Simulation summary

Within RPBE//r2SCAN+rVV10, the ligand transfer F* + Al(CH3)3 → CH3* + AlF(CH3)2, which hands CH3 to a top Hf atom (originally bonded to 5 F and 3 O) on fluorinated m-HfO2(-111) with 18.3 F/nm² (1.31 nm² supercell) (remark: not checked against measurements; the starting site has a lower form; the surface is metastable, as it has a lower form) is found to have an adsorption energy before reaction (negative if bound) of 0.10 eV, a reaction energy (from the separated reactants to the separated products) of 0.39 eV, a reaction energy (from the separated reactants to the adsorbed products, before desorption) of -0.78 eV and a desorption energy of the gaseous product of 1.17 eV.
Within RPBE//r2SCAN+rVV10, the etch step (*Ge)2(*GeH)GeH + N2O(g) → (*Ge)(*GeH)GeH-O-*Ge + N2(g) (N2O inserting O into the Ge-Ge back bond) on (2×1)-reconstructed Ge(100) carrying one H on every dimer atom (1.28 nm² supercell) (remark: not checked against measurements) is found to have an adsorption energy before reaction (negative if bound) of 0.15 eV.
Within HSE06-D3(BJ)//r2SCAN+rVV10, the reaction O-H* + ZnEt2 → O-ZnEt* + C2H6 (first ligand exchange) on hydroxylated wurtzite ZnO(0001), with 5.6 bridging OH per nm² (1.08 nm² cell) (remark: not checked against measurements; the polar slab has an unscreened field) is found to have an adsorption energy before reaction (negative if bound) of -1.42 eV, a reaction energy (from the separated reactants to the separated products, at the best site found) of -1.52 eV and a reaction energy (from the separated reactants to the adsorbed products, before desorption) of -1.89 eV.
Within RPBE//r2SCAN+rVV10, the etch step (*Si)2(*SiF)SiF + H2O(g) → (*Si)2(*SiF)Si(OH) + HF(g) (H2O replacing F) on Si(100)-(2×1), with one F on each dimer atom (1.18 nm² cell) (remark: not checked against measurements) is found to have an adsorption energy before reaction (negative if bound) of -0.07 eV, a reaction energy (from the separated reactants to the separated products) of 0.34 eV, a reaction energy (from the separated reactants to the adsorbed products, before desorption) of 0.24 eV and a desorption energy of the gaseous product of 0.10 eV.
The reaction RuO4 → RuO3* + O* (dissociative adsorption) on bare Cu(111) facet (0.88 nm² supercell) was studied in r2SCAN+rVV10 (remark: not checked against measurements), where its adsorption energy before reaction (negative if bound) equals -3.62 eV and its reaction energy (from the separated reactants to the product, at the best site found) equals -3.25 eV.
The etch step (*O)3Si(OH) + FNO(g) → (*O)3SiF + OH(NO)(g) (FNO replacing OH) on hydroxylated α-cristobalite SiO2(101) surface with a single-silanol density of 4.9 OH/nm² (1.63 nm² supercell) was studied in RPBE//r2SCAN+rVV10 (remark: not checked against measurements), where its adsorption energy before reaction (negative if bound) equals -0.11 eV, its reaction energy (from the separated reactants to the separated products) equals -0.50 eV, its reaction energy (from the separated reactants to the separated products, at the best site found) equals -0.56 eV, its reaction energy (from the separated reactants to the adsorbed products, before desorption) equals -0.58 eV and its desorption energy of the gaseous product equals 0.08 eV.
Within RPBE//r2SCAN+rVV10, the ligand transfer O* + Hhfac → O-H* + hfac*, which hands hfac to a top W atom (originally bonded to 5 O) on bare monoclinic WO3(001) (1.08 nm² cell) (remark: not checked against measurements) is found to have an adsorption energy before reaction (negative if bound) of 0.75 eV.
Within r2SCAN+rVV10, the ligand transfer F* + BCl3 → Cl* + BFCl2, which hands Cl to the added Al atom (originally bonded to 5 F) on α-AlF3(01-12) with one extra AlF3 formula unit (1.92 nm² supercell) (remark: not checked against measurements) is found to have an adsorption energy before reaction (negative if bound) of -1.06 eV, a reaction energy (from the separated reactants to the separated products) of -0.29 eV, a reaction energy (from the separated reactants to the adsorbed products, before desorption) of -0.73 eV and a desorption energy of the gaseous product of 0.44 eV.
Within HSE06-D3(BJ)//r2SCAN+rVV10 with a CCSD(T) cluster correction, the etch step (*N)2(*NH)Si(OH) + HF(g) → (*N)(*NH)SiF(OH) + *NH (HF breaking the Si-N back bond (to *N)) on β-Si3N4(0001) with surface group densities of 6.0 nm⁻² for NH2 and 6.0 nm⁻² for NH (cell area 1.50 nm²) (remark: not checked against measurements) is found to have an adsorption energy before reaction (negative if bound) of -0.65 eV and a reaction energy (from the separated reactants to the product) of 0.22 eV.
Within RPBE//r2SCAN+rVV10, the reaction N2H4 → NHNH2* + H* (dissociative adsorption) on bare Mo(110) facet (1.12 nm² supercell) (remark: not checked against measurements) is found to have an adsorption energy before reaction (negative if bound) of -0.92 eV and a reaction energy (from the separated reactants to the product) of -2.02 eV.
The etch step HF(g) → F (on 1 Zr) + H (on 1 O) (HF splitting its H-F bond, starting over Zr and O) on hydroxylated monoclinic ZrO2(-111), with 4.5 bridging OH per nm² (cell area 1.33 nm²) was studied in rev-vdW-DF2//r2SCAN+rVV10 (remark: not checked against measurements), where its adsorption energy before reaction (negative if bound) equals -0.87 eV and its reaction energy (from the separated reactants to the product) equals -1.19 eV.
Within rev-vdW-DF2//r2SCAN+rVV10, the ligand transfer O* + CCl4 → O-CCl3* + Cl*, which hands Cl to a top Sn atom (originally bonded to 5 O) on bare r-SnO2(110) (r = rutile) (1.29 nm² supercell) (remark: not checked against measurements; sensitive to the slab's thickness) is found to have an adsorption energy before reaction (negative if bound) of -0.72 eV and a reaction energy (from the separated reactants to the product, at the best site found) of -2.15 eV.
Within rev-vdW-DF2//r2SCAN+rVV10, the reaction SiH3Cl(g) → SiH3* + Cl* (dissociative adsorption) at two neighbouring top atoms (bare C and bare C) on otherwise H-covered 4H-SiC(000-1) (0.98 nm² cell) (remark: not checked against measurements; its electronic state is in doubt) is found to have an adsorption energy before reaction (negative if bound) of -0.32 eV.
The ligand transfer O* + COCl2 → O-COCl* + Cl*, which hands Cl to a top Mo atom (originally bonded to 6 O) on pristine α-MoO3(010) (1.29 nm² supercell) was studied in RPBE//r2SCAN+rVV10 (remark: not checked against measurements; the slab may be too thin), where its adsorption energy before reaction (negative if bound) equals 0.31 eV and its reaction energy (from the separated reactants to the product) equals 1.62 eV.
Within r2SCAN+rVV10, the reaction PH3(g) → PH2* + H* (dissociative adsorption; PH2 goes to the Ge atom and H to the Sn atom) at neighbouring atoms of two dimers in one row (bare Ge and bare Sn) on clean germanium (001) surface with a 2×1 reconstruction (2.56 nm² supercell) (remark: not checked against measurements) is found to have an adsorption energy before reaction (negative if bound) of -1.02 eV and a reaction energy (from the separated reactants to the product) of -0.94 eV.
The reaction OH* + EtSH → SEt* + H2O (surface group's replacement) on OH-terminated anatase TiO2(001) with 4.7 terminal OH groups per nm² (1.28 nm² supercell) was studied in rev-vdW-DF2//r2SCAN+rVV10 (remark: not checked against measurements), where its adsorption energy before reaction (negative if bound) equals -0.56 eV, its reaction energy (from the separated reactants to the separated products) equals 0.33 eV, its reaction energy (from the separated reactants to the adsorbed products, before desorption) equals 0.06 eV and its desorption energy of the gaseous product equals 0.27 eV.